Computed values

We ran a mean-field microkinetic model on r²SCAN+rVV10//rev-vdW-DF2 (worse than guessing on published processes) on thermal ALD of NbSi2 on Si-terminated NbSi2(10-12) from Nb(CH3O)5, then Si3H8 (doses: 10 Pa for 2 s then 100 Pa for 10 s, with 5 s purges) (remark: this model missed its lab check; growth from the precursor alone may be false; the model has no sink for the precursor's carbon, so any that stays limits growth; saturation is unsure, as dense layers rebuild the surface; no growth of NbSi2, with solid SiC favoured; that may be false, as this functional puts deposition too far uphill; not yet steady) and found that its net Nb growth per cycle at 100 °C is 0.030 atoms/nm² and its net Si growth per cycle at 100 °C is 0.059 atoms/nm².